First-principles data

| Crystal | Symmetry | Case | Theory | Density of states within about 0.4 eV of the Fermi energy [states/eV per atom] |
|---|---|---|---|---|
| BiLaPd₆ | P4/mmm | Si incorporated on the Bi sublattice, substitution level 1/4 | r²SCAN | 0.339 |
| B2 CuPd | Pm3̄m | - | rMS-RPBEl | 1.119 |